We ran r²SCAN on MgHf3Zr2N6 (C2/m) and found that its Im ε_inter at ħω = 3 eV is 2.2 and its Im ε_inter at ħω = 5 eV is 3.9.
When ordered In3.5Ga1.5Sn (#10) is calculated with r²SCAN, the In 5s partial density of states at the Fermi level per eV per In atom is 0.11, the In 5p partial density of states at the Fermi level per eV per In atom is 0.32, the Ga 4s partial density of states at the Fermi level per eV per Ga atom is 0.069, the Ga 4p partial density of states at the Fermi level per eV per Ga atom is 0.30, the Sn 5s partial density of states at the Fermi level per eV per Sn atom is 0.080 and the Sn 5p partial density of states at the Fermi level per eV per Sn atom is 0.34.